{"compound": "Pt2GeSi", "system": "(100) film, about 7 Å thick ({110} on the underlying tetragonal axes), with Zr for the outermost Ge", "method": "DFT-PBE", "near-Fermi-level density of states (DOS, window half-width ≈ 0.2 eV) [states/eV per atom]": 0.406}